Compound & Symmetry & System & Theory & Remark & Result \\
\hline
hexagonal Hf1 N1 & P6$_{3}$mc, no. 186 & - & PBE & - & density of states at the Fermi level 0.733 states/eV per atom; energy relative to the P63/mmc structure 433.1 meV/atom \\
orthorhombic Cu1 Ni1 V1 & Imm2, no. 44 & -3% [001] uniaxial strain & vdW-DF-cx & doubtful: the k-mesh, or the interpolation on it, may be too coarse & density of states at the Fermi level 0.667 states/eV per atom \\
cubic In1 Li2 Pd1 & F-43m, no. 216 & -2% [111] uniaxial strain & RPBE & - & density of states at the Fermi level 0.387 states/eV per atom; mean Fermi velocity 8.642 10⁵ m/s; energy relative to the unstrained cell 1.994 meV/atom; uniaxial stress, positive in tension -1.931 GPa \\
hexagonal N3 Nb1 Ta2 & P-62m, no. 189 & - & RPBE & - & density of states at the Fermi level 0.120 states/eV per atom \\
Zn2AsI & P-6m2 & at 0.5 GPa & LDA & - & density of states at the Fermi level 0.209 states/eV per atom; mean Fermi velocity 5.939 10⁵ m/s \\
orthorhombic In3 Li2 Pb1 Sn2 & Pmmm, no. 47 & under biaxial strain of +1.5% in the (001) plane, other dimensions fixed & PW91 & - & density of states at the Fermi level 0.463 states/eV per atom; mean in-plane stress, positive in tension 1.054 GPa \\
tetragonal N1 V1 & P4/nmm, no. 129 & at 2 GPa & r2SCAN & - & density of states at the Fermi level 0.741 states/eV per atom; mean Fermi velocity 4.595 10⁵ m/s \\
hexagonal C2 Si1 V1 & P6$_{3}$mc, no. 186 & - & r2SCAN & - & density of states at the Fermi level 0.491 states/eV per atom \\
tetragonal C2 V1 Zr1 & P4/mmm, no. 123 & biaxially strained by +3% in the (001) plane & PBE & - & density of states at the Fermi level 0.519 states/eV per atom; mean Fermi velocity 3.778 10⁵ m/s; energy relative to the unstrained cell 30.70 meV/atom; mean in-plane stress, positive in tension 13.99 GPa \\
rhombohedral As1 B1 P1 Tl1 & R3m, no. 160 & biaxially strained by -2% in the (11-20) plane & PBEsol & - & density of states at the Fermi level 0.124 states/eV per atom; energy relative to the unstrained cell 7.176 meV/atom; mean in-plane stress, positive in tension -3.058 GPa \\
face-centered cubic Ti & - & - & WC & - & density of states at the Fermi level 1.656 states/eV per atom; mean Fermi velocity 3.615 10⁵ m/s; elastic constant C12 112.2 GPa; elastic constant C44 61.85 GPa \\
fcc Cu & - & +1% [111] uniaxial strain & r2SCAN & - & density of states at the Fermi level 0.285 states/eV per atom; mean Fermi velocity 11.53 10⁵ m/s; energy relative to the unstrained cell 0.748 meV/atom; uniaxial stress, positive in tension 2.120 GPa \\
Ba2BiVO6 & Pm & - & PBEsol & - & density of states at the Fermi level 0.229 states/eV per atom; spin polarisation near the Fermi level 73.33 %; largest spin moment on one atom 0.297 μB \\
trigonal Au3 Cu1 Sn4 & P-3m1, no. 164 & biaxially strained by -2% in the (0001) plane & PBE+D3 & - & density of states at the Fermi level 0.354 states/eV per atom \\
AlW3 & Fm-3m & - & PBEsol & - & density of states at the Fermi level 0.841 states/eV per atom \\
MoP & P63/mmc & +3% uniaxial strain along [1-100], other dimensions held & PBEsol & doubtful & density of states at the Fermi level 0.475 states/eV per atom \\